- orthorhombic Cs$_2$HBO$_2$ in Cmc2$_1$, No. 36: r2SCAN meta-GGA m$_e$* (DOS) 2.8 m₀, effective conduction band density of states (300 K) 1.2e+20 cm^-3, E$_{CB2}$ − E$_{CB1}$ 0.20 eV, effective mass (holes) 14 m₀, valence band DOS mass 13 m₀, valence band effective density of states N$_v$ at 300 K 1.2e+21 cm^-3
- monoclinic C$_{10}$H$_{19}$Br$_2$N$_3$ in P2$_1$, No. 4: r2SCAN+rVV10 m$_e$* (DOS) 6.4 m₀, effective conduction band density of states (300 K) 4.1e+20 cm^-3, E$_{CB2}$ − E$_{CB1}$ 0.00 eV, effective mass (holes) 21 m₀, valence band DOS mass 18 m₀, valence band effective density of states N$_v$ at 300 K 1.9e+21 cm^-3
- rhombohedral WNiMg$_2$O$_6$ in R3, No. 146: r2SCAN+U m$_e$* (DOS) 11 m₀, effective conduction band density of states (300 K) 9.2e+20 cm^-3, ΔE to next CB (same spin) 0.05 eV, effective mass (holes) 5.6 m₀, valence band DOS mass 11 m₀, valence band effective density of states N$_v$ at 300 K 9.5e+20 cm^-3
- orthorhombic PaCdLiS$_4$ in Imma, No. 74: r2SCAN meta-GGA m$_e$* (DOS) 9.2 m₀, effective conduction band density of states (300 K) 6.9e+20 cm^-3, E$_{CB2}$ − E$_{CB1}$ 0.08 eV, effective mass (holes) 1.4 m₀, valence band DOS mass 2.3 m₀, valence band effective density of states N$_v$ at 300 K 8.9e+19 cm^-3
- monoclinic FeMnY$_2$O$_6$ in P2$_1$/c, No. 14: r2SCAN+U m$_e$* (DOS) 2.1 m₀, effective conduction band density of states (300 K) 7.7e+19 cm^-3, ΔE to next CB (same spin) 0.63 eV, effective mass (holes) 1.0 m₀, valence band DOS mass 2.0 m₀, valence band effective density of states N$_v$ at 300 K 7.2e+19 cm^-3
- LaZnB5O10 in P21/c: r2SCAN meta-GGA m$_e$* (DOS) 28 m₀, effective conduction band density of states (300 K) 3.7e+21 cm^-3, E$_{CB2}$ − E$_{CB1}$ 0.00 eV, effective mass (holes) 15 m₀, valence band DOS mass 13 m₀, valence band effective density of states N$_v$ at 300 K 1.1e+21 cm^-3
- BaCe₂CuS₅ in No. 140: r2SCAN meta-GGA m$_e$* (DOS) 11 m₀, effective conduction band density of states (300 K) 9e+20 cm^-3, ΔE to next CB (same spin) 0.00 eV, energy separation to the opposite-spin conduction band minimum 0.65 eV, effective mass (holes) 35 m₀, valence band DOS mass 18 m₀
- triclinic C$_{10}$H$_8$Cl$_3$N$_3$OS in P$\bar{1}$, No. 2: r2SCAN+rVV10 m$_e$* (DOS) 5.1 m₀, effective conduction band density of states (300 K) 2.9e+20 cm^-3, E$_{CB2}$ − E$_{CB1}$ 0.09 eV, effective mass (holes) 7.0 m₀, valence band DOS mass 7.9 m₀, valence band effective density of states N$_v$ at 300 K 5.5e+20 cm^-3
- monoclinic Cr$_2$Ag$_2$AsS$_6$ in C2/m, No. 12: r2SCAN meta-GGA m$_e$* (DOS) 4.8 m₀, effective conduction band density of states (300 K) 2.7e+20 cm^-3, ΔE to next CB (same spin) 0.47 eV, effective mass (holes) 1.4 m₀, valence band DOS mass 5.4 m₀, valence band effective density of states N$_v$ at 300 K 3.1e+20 cm^-3
- trigonal InSiO$_3$ in P$\bar{3}$1m, No. 162: r2SCAN meta-GGA m$_e$* (DOS) 0.40 m₀, effective conduction band density of states (300 K) 6.4e+18 cm^-3, E$_{CB2}$ − E$_{CB1}$ 2.67 eV, effective mass (holes) 0.67 m₀, valence band DOS mass 1.3 m₀, valence band effective density of states N$_v$ at 300 K 3.6e+19 cm^-3
- monoclinic RhAc$_2$CaO$_6$ in P2$_1$/c, No. 14: r2SCAN meta-GGA m$_e$* (DOS) 3.5 m₀, effective conduction band density of states (300 K) 1.7e+20 cm^-3, ΔE to next CB (same spin) 0.00 eV, energy separation to the opposite-spin conduction band minimum 2.30 eV, effective mass (holes) 5.6 m₀, valence band DOS mass 6.6 m₀
- rhombohedral CdNa$_3$K$_3$Br$_8$ in R$\bar{3}$m, No. 166: r2SCAN+rVV10 m$_e$* (DOS) 0.47 m₀, effective conduction band density of states (300 K) 8e+18 cm^-3, E$_{CB2}$ − E$_{CB1}$ 1.69 eV, effective mass (holes) 4.1 m₀, valence band DOS mass 9.4 m₀, valence band effective density of states N$_v$ at 300 K 7.2e+20 cm^-3